First-principles data

With r2SCAN with hybrid band edges, we obtain for the Ti0.7B0.3O1.59N0.18/GaN interface (remark: a learned potential made the glass) a valence-edge offset (barrier for holes from GaN into Ti0.7B0.3O1.59N0.18) of 0.66 eV.

Calculations on Ag2BaS2 (0001) with a GeSe (100) overlayer with r2SCAN+rVV10 yield a work of separation of 0.64 J/m², a d_min (film–substrate) of 2.70 Å and an interface dipole barrier of -0.29 eV.

Calculations on P-4m2 CdZnTe2(112) [zincblende (110)] on I-42d CdSnAs2(110), fit 2 with r2SCAN+rVV10 with dielectric-dependent hybrid r2SCAN band edges (remark: not checked against measurements) yield a valence band offset (CdZnTe2 relative to CdSnAs2) of -0.29 eV and a conduction band offset (CdZnTe2 relative to CdSnAs2) of 1.33 eV.

Calculations on AlF3 (0001) with a ZnPdF6 (0001) overlayer with r2SCAN+rVV10 yield a work of separation of 1.97 J/m², a d_min (film–substrate) of 1.84 Å and an interface dipole barrier of -1.33 eV.

With DFT-r2SCAN, we obtain for Bi3Ir on amorphous HfO2 (remark: a learned potential made the glass; this method failed a lab check: effective work function on HfO₂) an effective metal work function of 4.348 eV.

Calculations on ZnPdF6 (01-12) with a ZnO (10-10) overlayer with r2SCAN+rVV10 with HSE06 band edges yield a valence band offset (ZnO relative to ZnPdF6) of 2.44 eV and a conduction band offset (ZnO relative to ZnPdF6) of 1.06 eV.

Calculations on ScRh3 on a GaN (0001) substrate with r2SCAN with HSE06 band edges (remark: this method failed its lab check) yield an n-type barrier height of 1.39 eV and a p-type barrier height of 1.76 eV.

Calculations on MgNb2O6 (100) with a Sc2C (0001) overlayer with r2SCAN+rVV10 (remark: this method failed a lab check: work of separation) yield a work of separation of 3.93 J/m².